DFT results

* ordered InGa0.5Al0.5S3 (space group R3, No. 146), R3 site ordering, fraction of unlike pairs = 62%: PET-OMAD-S (machine-learned potential) V/N 19.7 Å³/atom
* molybdenum oxide (MoO3), 2D sheet, uniaxial strain of -0.5% in the sheet plane, transverse to the shortest primitive vector: GGA-PBE calculated direct gap E_g,dir 2.686 eV